amorphous In-Ga-Zn-O (In:Ga:Zn = 5:1:6), In atom (bonded to 5 O; 3.77 Å from the defect) at interstitial H (charge -1; as a hydroxyl; nearest metals In at 2.5 Å, In at 2.6 Å, Zn at 2.6 Å, Zn at 2.7 Å and In at 2.9 Å) | DFT-r2SCAN (remark: not checked against measurements; a learned potential made the glass; it may ionize in a larger cell; metals trap two of the electrons, and in HSE06 such forms are almost never as stable as charge +1; includes a lasting rearrangement of the glass; without the cell's charged background, about 0.2 eV higher per unit of positive charge; with the core hole its sign may differ) | initial-state contribution to the In 1s binding energy shift from the average over In atoms in the defect-free film 0.30 eV | initial-state contribution to the In 1s binding energy shift, referenced to the same atom with no defect present 0.09 eV
amorphous form of In2O3, In atom (bonded to 5 O; 3.35 Å from the defect) at an O vacancy holding one H (charge +1; as H on metal; the missing O was bonded to 3 In; nearest metals In at 1.9 Å, In at 2.3 Å, In at 2.4 Å, In at 3.4 Å and In at 4.0 Å) | DFT-r2SCAN (remark: not checked against measurements; a learned potential made the glass; without the cell's charged background, about 0.2 eV higher per unit of positive charge; with the core hole its sign may differ) | initial-state contribution to the In 1s binding energy shift from the average over In atoms in the defect-free film -0.01 eV | initial-state contribution to the In 1s binding energy shift, referenced to the same atom with no defect present 0.15 eV